Calculated properties

a free-standing (011) film of 8 cation layers cut from polar orthorhombic (Pca21) Hf0.5Zr0.5O2, polar axis c, Hf and Zr in alternate planes, with 3 × (O added as a peroxide) on each face per 37 Å² cell | LDA on r²SCAN+rVV10 geometries (remark: not checked against measurements) | energy of the crystal that it was cut from relative to the bulk monoclinic (P21/c) phase 43.3 meV per cation | vacuum level at the polarization's positive face minus that at its negative face -1.06 eV
free-standing (011) slab of polar orthorhombic (Pca21) ZrO2 with 12 cation layers, c as the polar axis, unpassivated | PBEsol on r²SCAN+rVV10 geometries (remark: not checked against measurements) | energy of the crystal that it was cut from relative to the bulk monoclinic (P21/c) phase 52.3 meV per cation